First-principles data

[HSE06-D3(BJ)//r2SCAN+rVV10] α-AlF3(01-12) at its sixfold site, reaction Al* + 3 F* + 3 HCl(g) → Al vacancy + AlCl3(g) + 3 HF(g) at a top Al atom (originally bonded to 6 F), 1.92 nm² cell (remark: r2SCAN+rVV10 missed its lab check on which materials etch): overall reaction energy, normalised to the number of atoms removed = 5.77 eV
[RPBE//r2SCAN+rVV10] BaF2(111), reaction Ba* + 2 F* + 2 HNMe2(g) → Ba vacancy + Ba(NMe2)2(g) + 2 HF(g) at a top Ba atom (originally bonded to 7 F), 1.48 nm² cell (remark: r2SCAN+rVV10 missed its lab check on which materials etch): overall reaction energy, normalised to the number of atoms removed = 7.72 eV
[RPBE//r2SCAN+rVV10] (001) SnF₄, reaction Sn* + 4 F* + 3 Ga(NMe2)3(g) → Sn vacancy + SnF(NMe2)3(g) + 3 GaF(NMe2)2(g) at a top Sn atom (originally bonded to 6 F), periodic surface cell, 1.65 nm² in area (remark: r2SCAN+rVV10 missed its lab check on which materials etch): overall reaction energy, normalised to the number of atoms removed = 0.65 eV
[r2SCAN+rVV10] LaCl3(10-10), reaction La* + 3 Cl* + N2H4(g) → La vacancy + LaCl3(N2H4)(g) at a top La atom (originally bonded to 8 Cl), 1.96 nm² cell (remark: not checked against measurements): overall reaction energy, normalised to the number of atoms removed = 3.59 eV
[HSE06-D3(BJ)//r2SCAN+rVV10] fluorinated m-ZrO₂(1̄11), F areal density 18.0 × 10¹⁴ cm⁻², reaction Zr* + 4 F* + 3 iPrOH(g) → Zr vacancy + ZrF(OiPr)3(g) + 3 HF(g) at a top Zr atom (originally bonded to 6 F; already out on the surface, 6.4 Å from its lattice site), rebuilt surface geometry, in-plane cell area 1.33 nm² (remark: r2SCAN+rVV10 missed its lab check on which materials etch; the surface has many rebuilt forms, and lower ones may exist; the surface is metastable, as it has a lower form): overall reaction energy, normalised to the number of atoms removed = 3.52 eV
[rev-vdW-DF2//r2SCAN+rVV10] hexacoordinate site on the (100) face of ScF₃, reaction Sc* + 3 F* + TMEDA(g) → Sc vacancy + ScF3(TMEDA)(g) (TMEDA = tetramethylethylenediamine) at a top Sc atom (originally bonded to 6 F), periodic surface cell, 1.62 nm² in area (remark: not checked against measurements; includes a rearrangement of the surface; the vacancy's form may be peculiar to r2SCAN+rVV10): overall reaction energy, normalised to the number of atoms removed = 2.18 eV
[r2SCAN+rVV10] clean α-Al₂O₃(0001) surface, reaction Al* + 3 HCl(g) + 2 CH3CN(g) → Al vacancy holding 3 H + AlCl3(CH3CN)2(g) at a top Al atom (originally bonded to 3 O), periodic surface cell, 1.37 nm² in area (remark: not checked against measurements): overall reaction energy, normalised to the number of atoms removed = -3.13 eV
[HSE06-D3(BJ)//r2SCAN+rVV10] fluorinated anatase TiO₂(101) carrying 10.3 F/nm², reaction Ti* + 4 F* + 4 Ga(NMe2)3(g) → Ti vacancy + Ti(NMe2)4(g) + 4 GaF(NMe2)2(g) at a top Ti atom (originally bonded to 4 O and 2 F), periodic surface cell, 1.16 nm² in area (remark: r2SCAN+rVV10 missed its lab check on which materials etch): overall reaction energy, normalised to the number of atoms removed = 4.75 eV
[HSE06-D3(BJ)//r2SCAN+rVV10] (100) surface of β-ZrF₄, reaction Zr* + 4 F* + 3 Hdmae(g) → Zr vacancy + ZrF(dmae)3(g) + 3 HF(g) (dmae = 2-dimethylaminoethoxide) at a top Zr atom (originally bonded to 6 F), periodic surface cell, 1.54 nm² in area (remark: r2SCAN+rVV10 missed its lab check on which materials etch): overall reaction energy, normalised to the number of atoms removed = 3.28 eV
[HSE06-D3(BJ)//r2SCAN+rVV10] (101̄4) MnCl₂, reaction Mn* + 2 Cl* + CF3COOH(g) → Mn vacancy + MnCl(CF3COO)(g) + HCl(g) at a top Mn atom (originally bonded to 5 Cl), periodic surface cell, 1.58 nm² in area (remark: r2SCAN+rVV10 missed its lab check on which materials etch): overall reaction energy, normalised to the number of atoms removed = 3.24 eV
[ωB97M-V//r2SCAN+rVV10] amorphous HfOF2, reaction Hf* + 4 F* + 2 Zn(C2H5)2(g) → Hf vacancy + HfF2(C2H5)2(g) + 2 ZnF(C2H5)(g) at a top Hf atom (originally bonded to 6 F), 1.39 nm² cell (remark: r2SCAN+rVV10 missed its lab check on which materials etch; one site of one small amorphous model): overall reaction energy, normalised to the number of atoms removed = 5.28 eV
[HSE06-D3(BJ)//r2SCAN+rVV10] Y₂O₃ in its bulk form (Ia-3), etch reaction 1/2 Y2O3(s) + 3 HCl(g) + 2 PMe3(g) → YCl3(PMe3)2(g) + 1.5 H2O(g) (remark: only r2SCAN+rVV10 has a lab check's verdict): overall reaction energy, normalised to the number of atoms removed = -1.48 eV
[r2SCAN+rVV10] CoCl2(10-14) with one added CoCl2 unit, reaction Co* + 2 Cl* + 2 HNMe2(g) → Co(NMe2)2(g) + 2 HCl(g) at the added Co atom (originally bonded to 4 Cl), 1.49 nm² cell (remark: this method missed its lab check on which materials etch): overall reaction energy, normalised to the number of atoms removed = 3.44 eV
[ωB97M-V//r2SCAN+rVV10] MgF2(110), reaction Mg* + 2 F* + 2 H2O(g) → Mg vacancy + Mg(OH)2(g) + 2 HF(g) at a top Mg atom (originally bonded to 5 F), 1.58 nm² cell (remark: r2SCAN+rVV10 missed its lab check on which materials etch): overall reaction energy, normalised to the number of atoms removed = 7.27 eV
[HSE06-D3(BJ)//r2SCAN+rVV10] 5-fold site on the GaF₃(011̄2) surface, reaction Ga* + 3 F* + 3 CH3SH(g) → Ga vacancy + Ga(SCH3)3(g) + 3 HF(g) at a top Ga atom (originally bonded to 5 F), periodic surface cell, 2.01 nm² in area (remark: r2SCAN+rVV10 missed its lab check on which materials etch): overall reaction energy, normalised to the number of atoms removed = 3.53 eV
[HSE06-D3(BJ)//r2SCAN+rVV10] bare MgO(100) surface, reaction Mg* + 2 iPrOH(g) → Mg vacancy holding 2 H + Mg(OiPr)2(g) at a top Mg atom (originally bonded to 5 O), periodic surface cell, 1.41 nm² in area (remark: r2SCAN+rVV10 missed its lab check on which materials etch): overall reaction energy, normalised to the number of atoms removed = 3.07 eV
[RPBE//r2SCAN+rVV10] PbF₂ in its bulk form (Fm-3m), etch reaction PbF2(s) + 2 HCOOH(g) → Pb(HCOO)2(g) + 2 HF(g) (remark: only r2SCAN+rVV10 has a lab check's verdict): overall reaction energy, normalised to the number of atoms removed = 1.28 eV
[ωB97M-V//r2SCAN+rVV10] Fe₂O₃ in its bulk form (R-3c), etch reaction 1/2 Fe2O3(s) + 3 Hhfac(g) → Fe(hfac)3(g) + 1.5 H2O(g) (remark: only r2SCAN+rVV10 has a lab check's verdict; another spin state is close in energy): overall reaction energy, normalised to the number of atoms removed = -0.30 eV
[r2SCAN+rVV10] CoO in its bulk form (Fm-3m), etch reaction CoO(s) + 2 H(Me2amd)(g) → Co(Me2amd)2(g) + H2O(g) (Me2amd = N,N'-dimethylacetamidinate) (remark: another spin state is close in energy): overall reaction energy, normalised to the number of atoms removed = 1.37 eV
[r2SCAN+rVV10] FeCl2(10-14), reaction Fe* + 2 Cl* + HI(g) → Fe vacancy + FeClI(g) + HCl(g) at a top Fe atom (originally bonded to 5 Cl), 1.50 nm² cell (remark: this method missed its lab check on which materials etch; includes a rearrangement of the surface; the vacancy's form may be peculiar to r2SCAN+rVV10): overall reaction energy, normalised to the number of atoms removed = 2.32 eV
[r2SCAN+rVV10] YF₃(010) with one added YF₃ unit, reaction Y* + 3 F* + HCl(g) → YF2Cl(g) + HF(g) at the added Y atom (originally bonded to 6 F), periodic surface cell, 1.66 nm² in area (remark: this method missed its lab check on which materials etch): overall reaction energy, normalised to the number of atoms removed = 3.49 eV
[RPBE//r2SCAN+rVV10] CaF₂ in its bulk form (Fm-3m), etch reaction CaF2(s) + 2 HCOOH(g) → Ca(HCOO)2(g) + 2 HF(g) (remark: only r2SCAN+rVV10 has a lab check's verdict): overall reaction energy, normalised to the number of atoms removed = 2.63 eV
[rev-vdW-DF2//r2SCAN+rVV10] non-crystalline ZrF₄, reaction Zr* + 4 F* + 4 Hacac(g) → Zr vacancy + Zr(acac)4(g) + 4 HF(g) at a top Zr atom (originally bonded to 6 F), periodic surface cell, 1.39 nm² in area (remark: r2SCAN+rVV10 missed its lab check on which materials etch; one site of one small amorphous model): overall reaction energy, normalised to the number of atoms removed = 2.83 eV